Calculated properties

With PBEsol, we obtain for Nb substituting for Hf (13-fold site) in Hf4Pd (space group I4/mmm) (1 in 20) a substitution energy of 0.61 eV.